Calculated properties

compound, symmetry, case, functional, remark, result
SiC, P63mc, "interstitial Li at the quadruple Shockley stacking fault (4,4) on (0001), 4H polytype, Zhdanov numbers counted towards the Si face, charge +1, relative to its lowest site in the bulk on the polar fault's lower-energy side", r2SCAN (VASP), not checked against measurements; uncertain by about 0.01 eV from the potential step across the fault, "relative defect energy ΔE at a site neighbouring 3 C, 0.2 Å from the fault mid-plane on the cation-face side 0.314 eV; E_site (2.2 Å from the fault midplane toward the anion face, neighbors: 4 C) 0.121 eV; site energy E_site for a position adjacent to 4 Si and 6 C, offset 2.2 Å from the middle of the fault toward the cation-polar face 1.526 eV; relative defect energy ΔE at a site neighbouring 4 C, 2.8 Å from the fault mid-plane on the cation-face side 0.138 eV; relative defect energy ΔE at a site with 4 silicon and 6 carbon neighbours, 2.8 Å from the fault mid-plane on the anion-face side 1.512 eV; site energy E_site for a position adjacent to 4 Si and 6 C, offset 4.7 Å from the middle of the fault toward the cation-polar face 1.590 eV"
diamond-cubic Ge, Fd-3m, "interstitial Ni, neutral", HSE06 hybrid DFT, -, d_Ni–Ge (6 nearest Ge) 2.41 Å
Ti-doped polar orthorhombic HfO2 (Pca2₁) with Ti on 6.25% of cation sites, -, "uniform switching through the tetragonal structure, (111) film, ε_biax = +1%, one quasirandom Hf30Ti2O64 cell", r2SCAN+rVV10, the tetragonal structure is distorted, volume per cation site (TS) 33.24 Å³; calculated energy gap (at the transition state) 3.6 eV
InGaZnO4 in the amorphous phase, -, "O atom (bonded to 1 Ga and 3 Zn; 3.41 Å from the defect) at interstitial H (charge -1; as a hydroxyl; nearest metals Zn at 2.5 Å, Zn at 2.5 Å, Ga at 2.7 Å, In at 2.9 Å and Ga at 3.0 Å)", r2SCAN meta-GGA, "not checked against measurements; a learned potential made the glass; it may ionize in a larger cell; metals trap two of the electrons, and in HSE06 such forms are almost never as stable as charge +1; without the cell's charged background, about 0.2 eV higher per unit of positive charge; with the core hole its sign may differ", "O 1s binding energy shift without final-state effects, relative to the O average in the defect-free film -0.01 eV; O 1s binding energy shift in the initial-state approximation, relative to the same atom without the defect 0.03 eV"
Laves phase Bi2Rb, -, relaxed using the r2SCAN functional, LAK + Boltzmann transport with a constant mean free path, "not checked against measurements; without dispersion, so weakly bound layers or chains may lie too far apart", "three-axis-averaged transverse orbital Δρ/ρ(0) at Bℓ = 100 T nm (ℓ the mean free path) 3.7 %; three-axis-averaged transverse orbital Δρ/ρ(0) at Bℓ = 1000 T nm (ℓ the mean free path) 81 %; longitudinal Lorentz-force magnetoresistance Δρ/ρ0 (three-axis mean, B × mean free path = 100 T nm) 2.5 %; longitudinal Lorentz-force magnetoresistance Δρ/ρ0 (three-axis mean, B × mean free path = 1000 T nm) 46 %"
SiO2 on Si(001) (model 3), -, "Si dangling bond (backed by three Si, a centre of the Pb family) with added F near the interface, 0.9 Å into the Si from interface 1", r2SCAN meta-GGA, "one site in one model; the site was built around H, so may be tight; a lower structure may be missing; not checked against measurements", "Eb(F) at constant q = 0 (vs. free F atom, Eb > 0 means bound) 5.75 eV; fluorine binding energy referenced to the free atom for a Fermi level at the silicon valence band edge (positive when bound) 5.75 eV; E_bind (isolated F atom reference, EF = EV + Eg/2 of Si, > 0 if bound) 5.75 eV; binding energy referenced to a single F atom in vacuum (n-type limit with EF at the Si CBM, positive for exothermic binding) 5.58 eV"
Sc2C3, I-43d, -, optB88-vdW//rev-vdW-DF2, not checked against measurements; has imaginary modes, heat of formation at 298 K from harmonic phonons -0.446 eV/atom
amorphous In-Ga-Zn oxide (In:Ga:Zn = 2:1:1), -, "O atom (neighbours Ga at 1.88 Å (which has 5 O), Zn at 1.95 Å (5 O), In at 2.06 Å (5 O)), defect-free, quenched sample 2, 1 eV broadening, energy scale calibrated to ZnO's measured peak", r2SCAN with half a core hole, such values missed their lab check; a learned potential made the glass, "oxygen K-edge XAS onset (0.25 Mb cross-section threshold) 530.98 eV; spectral centroid Ec of the oxygen K-edge absorption in the range 528 to 548 eV 538.94 eV; 1st peak energy in O K-XANES (of 2 peaks) 534.3 eV; E_peak (O K-edge XAS, 2nd of 2 peaks) 541.3 eV"